Simulation summary

SnMg2GeO4 (space group Pm) by PBE+D3(BJ) => volume 15.2 Å³/atom
Ge2AsP (space group Cm), sheet, 1 layer by PBE+D3(BJ) => cleavage energy E_cl 0.49 J m-2
hcp Ru (space group P63/mmc) by PBEsol => electronic density of states near the Fermi level (within about 0.2 eV) 0.795 states/eV per atom
CdPb4Te5 (space group I4/m) by r2SCAN => heat of formation -0.48 eV per atom